First-principles data

| Compound | Symmetry | System | experiment | Theory | Remark | Formation energy [eV atom⁻¹] |
|---|---|---|---|---|---|---|
| Ge7C | P-3m1 | - | - | LAK | doubtful: it includes the strain energy of another functional's geometry | 0.4 |
| sinoite (Si₂N₂O) | - | - | formation enthalpy -925 kJ/mol (sinoite, 298.15 K) | DFT (LDA) | doubtful: it includes the strain energy of another functional's geometry | -2.0 |
| Zn₄TeSe₂S | P-42m | - | - | DFT-r2SCAN | - | -0.8 |
| Hf₂TiC₃ | Immm | - | - | DFT-PBEsol | - | -0.9 |
| Al₂InB₃Sb₃As₃ | Cm | - | - | AM05 | doubtful: it includes the strain energy of another functional's geometry | 0.3 |
| CsTeO4 | I41/amd | - | - | DFT-PBEsol | - | -0.8 |
| GeCrTe3 | - | sheet | - | revTPSS | doubtful: it includes the strain energy of another functional's geometry | -0.2 |
| In₂AlGaTe₄ | P3m1 | - | - | rev-vdW-DF2 | - | -0.3 |
| TiNi₂Al₃ | P-3m1 | - | - | DFT (LDA) | doubtful: it includes the strain energy of another functional's geometry | -0.3 |
| YNi₂Si₂ | I4/mmm | - | - | SevenNet-0 (machine-learned potential) | - | -0.9 |
| NaLiTa₂O₆ | R3 | - | - | DFT-r2SCAN | - | -2.9 |
| SrB₆ | Pm-3m | - | formation enthalpy -50.4 kcal/mol (298 K) | DFT (LDA) | doubtful: it includes the strain energy of another functional's geometry | -0.5 |